Calculated properties

compound & system & theory & remark & result \\
\hline
amorphous 2:1:2 indium-gallium-zinc oxide & 12 O atoms (those within 4 Å of the defect) at an O vacancy (charge +2; the missing O was bonded to 2 In, 1 Ga and 1 Zn; nearest metals Zn at 2.0 Å, Ga at 2.5 Å, In at 2.6 Å, In at 2.7 Å and Ga at 2.8 Å) & r²SCAN & not checked against measurements; a learned potential made the glass; without the cell's charged background, about 0.2 eV higher per unit of positive charge & average initial-state O 1s core-level binding energy shift relative to the same atoms in the defect-free structure 0.24 eV \\
the aqueous cleavage of the Si-Si bond of SiH(SiH3)2-SiH3 (a cluster model of silicon) by F⁻ & 6 further explicit waters, etchant at 1 mol/L, direct path with no adduct & ωB97M-V/SMD//B3LYP-D4 & this method missed its lab check & ΔG$_{RC}$ relative to isolated reactants (T = 25 °C) 23.2 kJ mol⁻¹; intermediate free energy referenced to the free reactants (bond broken, entering group bonded to the centre, 25 °C) 99.1 kJ mol⁻¹; Gibbs energy at 25 °C of the 2nd TS (Si–O bond formation, 2 hydrogen transfers) minus that of the separated reactants 114.4 kJ mol⁻¹; product-complex free energy at 25 °C, referenced to the free reactants -22.1 kJ mol⁻¹ \\
chemisorbed atomic H on an Ru(10$\bar{1}$5) surface carrying 1.2 × 10¹⁴ cyclohexa-1,3-diene molecules per cm² & 1.69 nm² cell, chd: 1,3-cyclohexadiene & rev-vdW-DF2 & - & q$_{Bader}$(ads) -0.28 e; adsorption-induced work function change 0.02 eV; highest adsorbate normal-mode frequency (harmonic approximation) 1108 1/cm \\
amorphous In-Ga-Zn oxide (In:Ga:Zn = 1:4:1) & Ga atom (bonded to 4 O; 3.82 Å from the defect) at interstitial H (charge -1; as H on metal; nearest metals Ga at 1.6 Å, Zn at 1.8 Å, Ga at 2.8 Å, Ga at 2.9 Å and Ga at 3.0 Å) & r²SCAN & not checked against measurements; a learned potential made the glass; usually not the lowest form at this charge; without the cell's charged background, about 0.2 eV higher per unit of positive charge; with the core hole its sign may differ & initial-state Ga 1s core-level binding energy shift relative to the Ga average in the defect-free film -0.18 eV; change in the atom's initial-state Ga 1s binding energy on introducing the defect -0.47 eV \\